We ran r²SCAN+rVV10 on AlMe3 adsorbed on bare tetragonal SrTiO3(001), SrO-ended (intact molecule, surface coverage 0.83 nm^-2) (remark: the real surface's reconstruction is left out) and found that its shortest bond from adsorbate C to surface Sr is 2.87 Å, its shortest bond from adsorbate Al to surface O is 1.77 Å, its largest change in Al-C bond length on adsorption is 0.069 Å and its largest change in C-H bond length on adsorption is 0.011 Å.